The (110) surface of V2NiCu (P4/mmm) (8.8 Å film) was studied in DFT-HSE06 (remark: doubtful: it includes the strain energy of another functional's geometry), where its surface energy equals 2.43 J/m2.
GaGeSb (11-20) (R-3m) (d_slab = 8.4 Å) was studied in DFT-r2SCAN, where its surface energy equals 0.71 J/m2.
Cs2PtH4 (100) (P42/mnm) (d_slab = 12.2 Å) was studied in DFT-HSE06, where its surface energy equals 0.16 J/m2.
Sr2PtIn6 (10-10) (P-3m1) (d_slab = 11.2 Å) was studied in HISS+SOC (remark: doubtful: it includes the strain energy of another functional's geometry), where its surface energy equals 0.50 J/m2.
Ba3IrO6 (010) (C2/m) (d_slab = 9.0 Å) was studied in DFT-PBEsol (remark: not the ground state; doubtful: the cell isn't fully relaxed), where its surface energy equals 0.86 J/m2.
Within PET-OMat-S (machine-learned potential), the (001) surface of CrSbS3 (Pnma) (6.3 Å film) is found to have a surface energy of 0.10 J/m2.
Within r2SCAN+SOC, MoSi2 (001) (Pnma) (d_slab = 4.2 Å) is found to have a surface energy of 2.70 J/m2.
Within DFT-HSE06, Ta6W5Al (001) (Immm) (d_slab = 6.8 Å) (remark: doubtful: it includes the strain energy of another functional's geometry) is found to have a surface energy of 3.37 J/m2.
Within BEEF-vdW, Ag8In3 (110) (C2/m) (d_slab = 3.7 Å) (remark: doubtful: it includes the strain energy of another functional's geometry) is found to have a surface energy of 0.69 J/m2.
Within DFT-PBEsol, Ca2LaSbO6 (001) (P21/c) (d_slab = 8.2 Å) (remark: doubtful: the cells may differ in a second way, such as a distortion that only some of them made, so their differences needn't come from the stated change) is found to have a surface energy of 1.12 J/m2.
Within PET-OMat-S (machine-learned potential), YCu2Ga2 (100) (P4/nmm) (d_slab = 6.1 Å) is found to have a surface energy of 1.24 J/m2.
The (110) surface of Fe8Zn (I4/mmm) (11.9 Å film) was studied in HISS (remark: doubtful: it includes the strain energy of another functional's geometry), where its surface energy equals 1.92 J/m2.
Within r2SCAN+D3(BJ), the (001) surface of La2SnO (P4/nmm) (9.2 Å film) is found to have a surface energy of 0.63 J/m2.
Within HSE12s, BaPdZn2 (11-20) (R3m) (d_slab = 4.4 Å) (remark: doubtful: it includes the strain energy of another functional's geometry) is found to have a surface energy of 0.65 J/m2.
HgZn4Se2Te3 (11-20) (R3m) (d_slab = 4.2 Å) was studied in AM05 (remark: doubtful: it includes the strain energy of another functional's geometry), where its surface energy equals 0.23 J/m2.
BaIr2PdGa4 (11-20) (R-3m) (d_slab = 8.5 Å) was studied in DFT-PBEsol, where its surface energy equals 1.18 J/m2.